First-principles data

Calculations on the reaction Ru(chd)(CO)3* → Ru(cyclo[CH2CHCHCHCHCH])(CO)3* + H* on Ru(10-15) precovered with 11.8 H per nm² (1.69 nm² cell, chd: 1,3-cyclohexadiene) with optB88-vdW//rev-vdW-DF2 (remark: the same calculation in rev-vdW-DF2 missed its lab check on clean surfaces' barriers) yield an apparent activation energy relative to the gas-phase reactant of -1.46 eV. Calculations on the reaction Sc(Me-amd)Cp2* → Sc(Me-amd)(Cp)* + (Cp)* on Al/Sc-terminated Al3Sc(111) precovered with 6.9 CH3 per nm² (2.03 nm² cell, Me-amd: N,N'-dimethylacetamidinate) with RPBE//rev-vdW-DF2 (remark: only an estimate, as no saddle converged) yield an apparent activation energy relative to the gas-phase reactant of 3.54 eV. With RPBE//rev-vdW-DF2, we obtain for Ni(iPr-amd)2* → Ni(CH₃CH(CH₂)NC(CH₃)NCH(CH₃)CH₃)(iPr-amd)* + H* on Al/Ni-terminated NiAl(110) at a C₂H₅ precoverage of 3.0 nm⁻² (1.64 nm² cell, iPr-amd: N,N'-diisopropylacetamidinate) (remark: the surface itself rearranges; any barrier to entering the layer is left out) an apparent activation energy relative to the gas-phase reactant of 4.28 eV. With RPBE//rev-vdW-DF2, we obtain for the reaction Rh(acac)(cod)* → Rh(cod)* + acac* on Rh(211) precovered with 7.9 O per nm² (1.78 nm² cell, acac: acetylacetonate, cod: 1,5-cyclooctadiene) (remark: any barrier to entering the layer is left out; only an estimate, as no saddle converged) an apparent activation energy relative to the gas-phase reactant of 1.21 eV. With rev-vdW-DF2, we obtain for BH₃* → BH₂* + H* on Mo(321) precovered with 3.6 N(CH₃)₂/nm² (in-plane cell area 1.11 nm²) (remark: this method missed its lab check on clean surfaces' barriers; any barrier to entering the layer is left out) an apparent activation energy relative to the gas-phase reactant of -2.66 eV. Calculations on the reaction HCOOH* → HCOO* + H* on Ir(111) precovered with 1.9 acac per nm² (1.61 nm² cell, acac: acetylacetonate) with rev-vdW-DF2 (remark: this method missed its lab check on clean surfaces' barriers; any barrier to entering the layer is left out) yield an apparent activation energy relative to the gas-phase reactant of -0.40 eV. Calculations on the surface reaction HI(a) → H(a) + I(a) over Si-terminated NbSi₂(101̄2) precovered by I at 5.2 per nm² (in-plane cell area 1.53 nm²) with optB88-vdW//rev-vdW-DF2 (remark: the same calculation in rev-vdW-DF2 missed its lab check on clean surfaces' barriers; the surface itself rearranges; any barrier to entering the layer is left out; the saddle is mainly another motion than the bond's breaking) yield an apparent activation energy relative to the gas-phase reactant of -0.41 eV. Calculations on the fragmentation of adsorbed MoBr₄ into adsorbed MoBr₃ and one bromine adatom on the Si-terminated (112) face of tetragonal MoSi₂ with silicon predeposited at an areal density of 16.9 atoms/nm² (in-plane cell area 1.24 nm²) with optB88-vdW//rev-vdW-DF2 (remark: the same calculation in rev-vdW-DF2 missed its lab check on clean surfaces' barriers; the layer has a lower arrangement that the search missed; the saddle has no imaginary mode on a rigid slab; the surface itself rearranges; counts from the reactant's rearranged layer) yield an apparent activation energy relative to the gas-phase reactant of -2.95 eV. With optB88-vdW//rev-vdW-DF2, we obtain for the reaction Si3H8* → SiH3SiHSiH3* + H* on Ni/Si-terminated NiSi(111) precovered with 1.9 dmap per nm² (1.54 nm² cell, dmap: 1-dimethylamino-2-propoxide) (remark: the same calculation in rev-vdW-DF2 missed its lab check on clean surfaces' barriers; the layer has a lower arrangement that the search missed; any barrier to entering the layer is left out) an apparent activation energy relative to the gas-phase reactant of -0.63 eV. With rev-vdW-DF2, we obtain for SiHCl₃* scission to SiHCl₂* + Cl* on Si-terminated NiSi₂ (111) precovered by 8.7 Cl nm⁻² (in-plane cell area 1.15 nm²) (remark: this method missed its lab check on clean surfaces' barriers; the barrier may be too high, as the path starts above the reactants' lowest state; the surface itself rearranges; the layer rearranges into a higher form than its reference, and a lower one may exist) an apparent activation energy relative to the gas-phase reactant of 2.52 eV. Calculations on the reaction Si3H8* → SiH3SiH2SiH2* + H* on Si-terminated TaSi2(10-12) precovered with 9.2 Cl per nm² (1.53 nm² cell) with optB88-vdW//rev-vdW-DF2 (remark: the same calculation in rev-vdW-DF2 missed its lab check on clean surfaces' barriers; the layer has a lower arrangement that the search missed; the surface itself rearranges; the layer rearranges into a higher form than its reference, and a lower one may exist; may include a further rebuilding of the surface; the layer is metastable; getting through the layer probably has a higher barrier) yield an apparent activation energy relative to the gas-phase reactant of 0.58 eV. With RPBE//rev-vdW-DF2, we obtain for the reaction Al(CH3)3* → Al(CH3)2* + CH3* on Al-terminated γ-TiAl(110) precovered with 4.4 N(CH3)2 per nm² (in-plane cell area 1.37 nm²) (remark: the saddle has no imaginary mode on a rigid slab; the layer rearranges into a higher form than its reference, and a lower one may exist) an apparent activation energy relative to the gas-phase reactant of 2.76 eV.